threefold-coordinated Si atom with one dangling bond and three O neighbours, near the interface between SiO2 and Si(001), 3.1 Å into the amorphous SiO2 from interface 1, total charge 0, reaction: Si• + HF → Si-F + H
functional: r²SCAN+rVV10
remark: one path at one site in one model; not checked against measurements
activation energy of the forward reaction: 0.86 eV

a Si dangling bond (backed by two C and one N) near the interface of nitrided SiO2 on 4H-SiC(11-20), 0.6 Å into the 4H-SiC from interface 1, total charge 0, reaction: Si-H + NH3 → Si-NH2 + H2
functional: RPBE
remark: one path at one site in one model; the bonds that change differ from those named; not checked against measurements
activation energy of the forward reaction: 0.81 eV
energy of the transition state relative to the final state: 1.39 eV
reaction energy: -0.58 eV

a Ge dangling bond (backed by three Ge) near the interface of GeO2 on Ge(110), 0.8 Å into the Ge from interface 2, total charge 0, reaction: Ge• + H2 → Ge-H + H
functional: HISS
remark: one path at one site in one model; the released atom ends up bonded, not free; not checked against measurements
activation energy of the forward reaction: 1.27 eV
energy of the transition state relative to the final state: 0.92 eV
reaction energy: 0.36 eV

an O vacancy near the interface of orthorhombic HfO2(100) on amorphous SiO2, 0.6 Å into the amorphous SiO2 from interface 1, total charge +1, reaction: H in the O vacancy → the vacancy + H on a nearby anion
functional: HSE06
remark: one path at one site in one model; not checked against measurements
activation energy of the forward reaction: 2.29 eV
energy of the transition state relative to the final state: 0.46 eV
reaction energy: 1.83 eV

dangling orbital on arsenic back-bonded to one In and two Ga atoms close to where Al2O3 meets the In0.5Ga0.5As(110) surface, 1.0 Å into the In0.5Ga0.5As from interface 1, the upper (110) face of In0.5Ga0.5As against Al2O3, total charge 0, reaction: among the atoms of As• + HCl, a step that breaks As-Ga, Al-O, Al-O, Al-O, Al-Cl and O-H and forms As-Cl, Ga-O, Al-O, Al-H, O-Al, Al-O and Al-H
functional: r²SCAN
remark: one path at one site in one model; a more direct path may be much lower; may include a change elsewhere in the stack; the reactants have a lower arrangement; not checked against measurements
activation energy of the forward reaction: 2.12 eV

Si dangling bond back-bonded to three Si atoms near the HfSiO4/Si(001) interface, 0.5 Å into the Si from interface 2, the lower (001) face of Si against HfSiO4, total charge 0, reaction: Si-H + H′2 → Si-H′ + HH′
functional: HSE06
remark: one path at one site in one model; this method missed its lab check
activation energy of the forward reaction: 2.45 eV
energy of the transition state relative to the final state: 2.48 eV
reaction energy: -0.04 eV

threefold-coordinated Ge with two Si and one Ge neighbours and an unpaired dangling bond, near SiO2 on relaxed Si0.75Ge0.25(001), 0.9 Å into the Si0.75Ge0.25 from interface 1, total charge 0, reaction: Ge• + HCl → Ge-Cl + H
functional: HISS
remark: one path at one site in one model; the released atom ends up bonded, not free; an end point may not be fully relaxed; the climb out of an intermediate well exceeds this barrier; more than one step, with one saddle converged; the path dips below its start; not checked against measurements
activation energy of the forward reaction: 0.42 eV